DFT results

According to DFT-PBEsol, monoclinic AlGaInN$_3$ (space group Cc) has a theoretical bandgap of 1.66 eV.
At the DFT-r2SCAN level, a δ′-niobium mononitride(10$\bar{1}$0) slab (space group P6$_3$/mmc) (10.2 Å thick) shows a mean nearest-neighbour distance of 2.170 Å, a film thickness t from the outermost nuclear positions of 9.060 Å and a shortest nearest-neighbor distance of 2.136 Å.